## hafnium disilicide [Cmcm], C49 structure, axes c < a < b, in shear on (100) along [001], other stresses relaxed
r2SCAN results
remark: past the first instability in r2SCAN
strain normal to the shear plane at 14% shear strain: 2.5 %
strain normal to the shear plane at 17.5% shear strain: 3.9 %
strain normal to the shear plane at 21% shear strain: 5.3 %
strain normal to the shear plane at 24.5% shear strain: 6.9 %
strain normal to the shear plane at 28% shear strain: 8.5 %